First-principles data

| crystal | symmetry | case | theory | remark | calculated band-gap energy [eV] | experiment |
|---|---|---|---|---|---|---|
| Ti2Sn3O10 | No. 65 | under +4.5% shear between [001] and [010] | HSE06+D3(BJ) | - | 3.31 | - |
| GeBiSbSe4 | Cm | - | PBE0@PBE | - | 0.75 | - |
| ZrAsBr | - | isolated sheet | GLLB-SC | - | 2.99 | - |
| wurtzite MgTe | P63mc | +3% biaxial strain in the (10-10) plane | RPBE | - | 2.12 | unstrained MgTe (β, wurtzite, P63mc): band gap = 3.49 eV (direct) |
| CsSnClI2 | P4/mmm | at 4 GPa | LAK | - | 0.00 | - |
| AuGaO2 | No. 99 | - | MS2 | - | 0.00 | - |
| InGaTe2 | No. 160 | - | PBE | doubtful: the gap is so narrow that the bands may be crossed or inverted | 0.09 | - |
| HfTiS4 | No. 164 | +2% equibiaxial strain in (0001), other strain components zero | GW (G0W0@PBE) | - | 1.09 | - |